Simulation summary

r2SCAN run on Ca2In8Ga in P4/mmm finished: distance between the nearest indium and gallium atoms = 2.89 Å, In–In nearest-neighbor distance = 3.19 Å, distance between the nearest calcium and indium atoms = 3.29 Å
r2SCAN run on Zr6RhSe2 in P-62m finished: distance between the nearest zirconium and rhodium atoms = 2.64 Å, distance between the nearest zirconium and selenium atoms = 2.87 Å
r2SCAN run on Sr2CuZrS5 in Cmc21 finished: distance between the nearest copper and sulfur atoms = 2.22 Å, distance between the nearest zirconium and sulfur atoms = 2.52 Å, distance between the nearest strontium and sulfur atoms = 2.94 Å
r2SCAN+U run on NH4Cu(HSeO3)2Cl in Pnma finished: distance between the nearest hydrogen and oxygen atoms = 1.01 Å, distance between the nearest nitrogen and hydrogen atoms = 1.02 Å, distance between the nearest selenium and oxygen atoms = 1.70 Å, distance between the nearest copper and oxygen atoms = 1.95 Å, distance between the nearest hydrogen and chlorine atoms = 2.18 Å
r2SCAN run on Dy2Se3 in Pnma finished: distance between the nearest dysprosium and selenium atoms = 2.87 Å
r2SCAN+U+rVV10 run on CrF3·2H2O in P21/c finished: distance between the nearest oxygen and hydrogen atoms = 0.99 Å, distance between the nearest hydrogen and fluorine atoms = 1.60 Å, distance between the nearest chromium and fluorine atoms = 1.89 Å
r2SCAN run on Mg2NiGe2 in C2/m finished: distance between the nearest nickel and germanium atoms = 2.33 Å, distance between the nearest magnesium and germanium atoms = 2.76 Å
r2SCAN run on Ta5Al3 in C2/m finished: Al–Al nearest-neighbor distance = 2.55 Å, Ta–Ta nearest-neighbor distance = 2.55 Å, distance between the nearest tantalum and aluminum atoms = 2.73 Å
r2SCAN run on Na3WO3F3 in R3 finished: distance between the nearest tungsten and oxygen atoms = 1.77 Å, distance between the nearest tungsten and fluorine atoms = 2.10 Å, distance between the nearest sodium and fluorine atoms = 2.27 Å, distance between the nearest sodium and oxygen atoms = 2.33 Å
r2SCAN run on RaSrEuBiO6 in P-1 finished: distance between the nearest bismuth and oxygen atoms = 2.10 Å, distance between the nearest europium and oxygen atoms = 2.26 Å, distance between the nearest strontium and oxygen atoms = 2.58 Å, distance between the nearest radium and oxygen atoms = 2.81 Å
r2SCAN+rVV10 run on C2H3AgN6O2 in P21/c finished: distance between the nearest carbon and hydrogen atoms = 1.09 Å, distance between the nearest oxygen and nitrogen atoms = 1.25 Å, N–N nearest-neighbor distance = 1.29 Å, distance between the nearest carbon and nitrogen atoms = 1.34 Å, distance between the nearest silver and nitrogen atoms = 2.26 Å
r2SCAN run on TlNi2S3 in P-3m1 finished: distance between the nearest nickel and sulfur atoms = 2.20 Å, distance between the nearest thallium and nickel atoms = 2.98 Å
r2SCAN run on PrSi2P6 in Cmc21 finished: distance between the nearest silicon and phosphorus atoms = 2.18 Å, P–P nearest-neighbor distance = 2.19 Å, distance between the nearest praseodymium and phosphorus atoms = 2.92 Å
r2SCAN+rVV10 run on RbInAl2I8 in P-3 finished: distance between the nearest aluminum and iodine atoms = 2.54 Å, distance between the nearest indium and iodine atoms = 3.41 Å, distance between the nearest rubidium and iodine atoms = 4.24 Å
r2SCAN run on BaMgAg4Zn2 in R-3m finished: distance between the nearest magnesium and silver atoms = 2.63 Å, distance between the nearest silver and zinc atoms = 2.72 Å, distance between the nearest barium and silver atoms = 3.43 Å
r2SCAN+rVV10 run on K2PdICl3 in Amm2 finished: distance between the nearest palladium and chlorine atoms = 2.32 Å, distance between the nearest palladium and iodine atoms = 2.59 Å, distance between the nearest potassium and chlorine atoms = 3.16 Å
r2SCAN run on SrCa2In2Ge in Cmcm finished: distance between the nearest indium and germanium atoms = 2.83 Å, distance between the nearest calcium and germanium atoms = 3.19 Å, distance between the nearest strontium and germanium atoms = 3.31 Å
r2SCAN run on Ca5Si2O8(CO3) in P21/c finished: distance between the nearest carbon and oxygen atoms = 1.27 Å, distance between the nearest silicon and oxygen atoms = 1.62 Å, distance between the nearest calcium and oxygen atoms = 2.25 Å
r2SCAN run on Ba2MgIr4Ge4 in Cmcm finished: distance between the nearest iridium and germanium atoms = 2.38 Å, distance between the nearest magnesium and iridium atoms = 2.80 Å, distance between the nearest barium and germanium atoms = 3.42 Å
r2SCAN run on Pd15Ga4Bi in P4/mmm finished: distance between the nearest palladium and gallium atoms = 2.71 Å, Pd–Pd nearest-neighbor distance = 2.73 Å, distance between the nearest palladium and bismuth atoms = 2.80 Å
r2SCAN+U run on HgPu2F7 in P-1 finished: distance between the nearest plutonium and fluorine atoms = 2.26 Å, distance between the nearest mercury and fluorine atoms = 3.11 Å
r2SCAN run on Ba2GeO4 in Pnma finished: distance between the nearest germanium and oxygen atoms = 1.76 Å, distance between the nearest barium and oxygen atoms = 2.61 Å
r2SCAN run on ZrOSe in P4/nmm finished: distance between the nearest zirconium and oxygen atoms = 2.21 Å, distance between the nearest zirconium and selenium atoms = 2.88 Å
r2SCAN run on FeNi14Si in P4/mmm finished: Ni–Ni nearest-neighbor distance = 2.45 Å, distance between the nearest nickel and silicon atoms = 2.45 Å, distance between the nearest iron and nickel atoms = 2.47 Å